Simulation summary

We ran r²SCAN shifted to the HSE06 gap on barium calcium aluminum oxide (BaCaAl₄O₈) (Imm2) and found that its n (E ∥ a, λ = 589 nm) is 1.69, its real part of the refractive index for E ∥ b at 589 nm is 1.70 and its refractive index n in the crystallographic c direction at λ = 589 nm is 1.69.
When cesium potassium cadmium hydride (CsK₃Cd₂H₈) (P3̄m1) is calculated with DFT (r2SCAN), the electron effective mass in the ab plane is 0.84 mₑ and the electron m* (∥ c) is 1.3 mₑ.
We ran DFT (r2SCAN) on Sr2Pt4Ga3Ge (P-4m2) and found that its bare Drude plasma energy is 4.44 eV, its lowest principal unscreened plasma frequency is 2.69 eV, its lowest plasmon frequency is 12.85 eV, its plasmonic quality factor −ε1/ε2 at 633 nm is 0.58, its solar-weighted absorptance of an optically thick sample is 34 % and its luminous transmittance T_lum for a 10 nm thin film is 32 %.
We ran DFT (r2SCAN) on Mn₂TaAl intermetallic (P4/mmm) and found that its net magnetization is 0.83 T and its electron spin polarisation at εF is 43 %.
When CsMnF4 (P4/n) is calculated with r²SCAN+U shifted to the HSE06 gap, the refractive index extrapolated to infinite wavelength is 1.60, the ε_inf is 2.55, the refractive index at a wavelength of 589 nm is 1.63, the Δn (long-wavelength limit) is 0.006, the double refraction for 589 nm light is 0.029 and the Abbe value is 21.
We ran DFT (r2SCAN) on ZrTiCr₂Fe₂ intermetallic (Cm) and found that its mean Bader charge on zirconium atoms is 1.25 e, its mean Bader charge on titanium atoms is 1.25 e, its mean Bader charge on chromium atoms is -0.38 e and its mean Bader charge on iron atoms is -0.87 e.
When thallium copper chromium chloride (TlCuCrCl₆) (C2) is calculated with r²SCAN+U+rVV10 shifted to the HSE06 gap, the theoretical absorption threshold measured from the band-gap energy is 0.05 eV, the direct-transition absorption onset at α = 10 × 10⁴ cm⁻¹ is 2.42 eV, the absorption coefficient at 589 nm from direct transitions is 0.00 per μm and the η_max of an ideal 0.5 μm thick solar cell (direct transitions only) is 15.1 %.
We ran r²SCAN+rVV10 on ZnAl₂Te₂Se₂ (C2) and found that its EFG tensor eigenvalue Vzz for Zn is -1.18 ×10²¹ V/m², its Zn-site field-gradient asymmetry parameter is 0.31, its Zn quadrupolar coupling magnitude is 3.47 MHz, its highest Zn NQR frequency is 1.02 MHz, its EFG tensor eigenvalue Vzz for Te is -23.6 ×10²¹ V/m² and its Te-site field-gradient asymmetry parameter is 0.37.
When PdP₂S₆ (C2) is calculated with r²SCAN+rVV10, the pressure derivative of the band gap is -30.8 meV/GPa, the theoretical ∂Eg/∂(ln V) is 0.76 eV, the theoretical aV (lowest direct gap) is 0.31 eV and the bulk modulus (K) is 24.8 GPa.
We ran DFT (r2SCAN) on AgCuHgSiS₄ (I4̄) and found that its elastic shear modulus is 22.3 GPa, its E-modulus is 60.6 GPa, its Poisson's coefficient ν is 0.36, its density is 5.30 g/cc, its bulk modulus (K) is 71.5 GPa and its universal anisotropy index A^U is 0.67.
When iron rhodium silicide (FeRhSi) (P4/nmm) is calculated with DFT (r2SCAN), the ħω_p is 2.09 eV, the rms electron group velocity at EF is 2.87 ×10⁵ m/s, the resistivity–mean free path product (ρλ) is 35.3 ×10⁻¹⁶ Ω m², the minimum plasma frequency is 1.39 eV, the maximum Drude plasma frequency is 2.36 eV and the figure of merit ρλ along the optimal transport axis is 26.5 ×10⁻¹⁶ Ω m².
We ran DFT (r2SCAN) on Nd2Co2Al (Immm) and found that its DOS at EF is 0.56 per eV per atom.
When Pb4GaSb3O13 (R3m) is calculated with DFT (r2SCAN), the mean Bader charge on lead atoms is 1.39 e, the mean Bader charge on gallium atoms is 2.05 e, the mean Bader charge on antimony atoms is 3.09 e and the mean Bader charge on oxygen atoms is -1.30 e.
When Ca₃Te₂Se (Immm) is calculated with r²SCAN+rVV10 shifted to the HSE06 gap, the theoretical absorption threshold measured from the band-gap energy is 0.94 eV, the direct-transition absorption onset at α = 10 × 10⁴ cm⁻¹ is 3.59 eV, the absorption coefficient at 589 nm from direct transitions is 0.00 per μm and the η_max of an ideal 0.5 μm thick solar cell (direct transitions only) is 1.8 %.
We ran DFT (r2SCAN) on Zr₄FeCo intermetallic (I422) and found that its shortest Zr–Co bond length is 2.72 angstrom and its shortest Zr–Fe bond length is 2.72 angstrom.
We ran DFT (r2SCAN) on Ag₂MnSb₂S₆ (C2/m) and found that its net magnetic moment μ is 0.00 Bohr magnetons per atom.
When strontium manganese tungsten oxide (Sr₂MnWO₆) (P2₁/c) is calculated with r²SCAN+U, the stiffness coefficient c44 is 76.7 GPa, the stiffness coefficient c55 is 73.6 GPa, the stiffness coefficient c66 is 55.0 GPa, the stiffness coefficient c15 is -2.5 GPa, the stiffness coefficient c25 is 2.4 GPa and the stiffness coefficient c35 is -2.3 GPa.
We ran hybrid DFT (HSE06) on Mg3(SO4)2(OH)2 (P43212) and found that its theoretical minimum direct band gap is 7.84 eV and its theoretical band gap with SOC is 7.77 eV.
When ZrTi₂Ir₃ intermetallic (P4/mmm) is calculated with DFT (r2SCAN), the DOS at EF is 0.54 per eV per atom.
We ran r²SCAN+U on SrMn(SeO₄)₂ (R3̄) and found that its mean Bader charge on strontium atoms is 1.72 e, its mean Bader charge on manganese atoms is 1.64 e, its mean Bader charge on selenium atoms is 2.93 e and its mean Bader charge on oxygen atoms is -1.15 e.
When Sc₆Cu₂Ag intermetallic (Immm) is calculated with DFT (r2SCAN), the average Bader volume of Sc is 15.8 Å^3, the average Bader volume of Cu is 26.0 Å^3 and the average Bader volume of Ag is 37.6 Å^3.
When Mg3PdZn (C2/m) is calculated with DFT (r2SCAN), the DOS at EF is 0.27 per eV per atom.
We ran r²SCAN+rVV10 on C₁₀H₁₆N₂O₄ (P2₁) and found that its mean Bader charge on carbon atoms is 0.08 e, its mean Bader charge on hydrogen atoms is 0.15 e, its mean Bader charge on oxygen atoms is -0.73 e and its mean Bader charge on nitrogen atoms is -0.12 e.
We ran DFT (r2SCAN) on Mg₂AgIn intermetallic (P4/mmm) and found that its Fermi-level DOS projected onto Ag 4d orbitals (per eV per Ag atom) is 0.040, its Fermi-level DOS projected onto In 5s orbitals (per eV per In atom) is 0.091 and its Fermi-level DOS projected onto In 5p orbitals (per eV per In atom) is 0.56.